DFT results

orthorhombic CuZn₂₃O₂₄ [#65], (100) slab; r2SCAN; surface energy 0.8 J/m2
rhombohedral SrSn₂Bi [#166], (101̄7) slab; r2SCAN; surface energy 0.4 J/m2
triclinic EuMgHg₁₀Se₄S₈ [#1], (010) slab; r²SCAN+rVV10; surface energy 0.3 J/m2
trigonal ordered Ta₀.₅Nb₀.₅TeS [#164], (0001) slab; optB86b-vdW; surface energy 0.2 J/m2
tetragonal BeSiN₂ [#115], (112) slab; r2SCAN; surface energy 2.7 J/m2
rhombohedral ordered SnSb₀.₅As₀.₅ [#166], (011̄2) slab; r²SCAN+rVV10 (remark: perhaps lowered by a distortion); surface energy 0.5 J/m2
Li11AuMo6O24 [P1], (101) surface; r2SCAN (remark: perhaps lowered by a distortion); surface energy 0.4 J/m2
hexagonal ScPb₂ [#180], (213̄1) slab; r2SCAN; surface energy 0.6 J/m2
wurtzite SiC, (112̄0) slab; r²SCAN+rVV10; surface energy 3.1 J/m2; vs experimental value: SiC (hexagonal, P63mc): mean surface energy = 3 J/m²
orthorhombic LaCeNiCu₂ [#63], (101) slab; PBEsol; surface energy 1.1 J/m2
tetragonal Pt₄Be [#87], (100) slab; r2SCAN; surface energy 1.6 J/m2
Na3Li8Ti19WB48 [P6/mmm], (0001) surface; r2SCAN; surface energy 0.2 J/m2
monoclinic Nd₇Sc₈ThO₂₄ [#6], (101̄) slab; r2SCAN; surface energy 1.1 J/m2
triclinic CuAlMo₂O₈ [#2], (11̄0) slab; r2SCAN; surface energy 0.3 J/m2
orthorhombic As₂Se₂S [#62], (100) slab; r²SCAN+D4; surface energy 0.2 J/m2
Ti8Co15Si8 [F-43m], (311) surface; r2SCAN; surface energy 2.8 J/m2